Simulation summary

Formula  Case  Method  Remark  Last normal stress before it first gives way [GPa]
Σ = 9 (114)[1-10] symmetrical tilt boundary in fcc Cu  54-site bicrystal supercell, smallest width 2.5 Å, 12 Å between boundaries, stretched along the boundary normal at 0 K with lateral dimensions fixed, 450 eV energy cutoff  DFT-PBEsol  not checked against measurements; a lower structure of the boundary may exist; the cell's two boundaries interact  10.1